Calculated properties

Compound, System, Theory, Remark, ⁶⁷Zn quadrupole coupling constant (C_Q) [MHz]
"a-InGaZnO4 (low density, 5.53 g/cc)", "Zn atom (bonded to 4 O; 3.33 Å from the defect) at an O vacancy holding one H (charge -1; as H on metal; the missing O was bonded to 3 In and 1 Ga; nearest metals Ga at 2.0 Å, In at 2.2 Å, In at 2.3 Å, In at 2.7 Å and In at 3.0 Å)", LAK on r²SCAN geometries, "such values missed their lab check; a learned potential made the glass; metals trap two of the electrons, and in HSE06 such forms are almost never as stable as charge +1", 16.8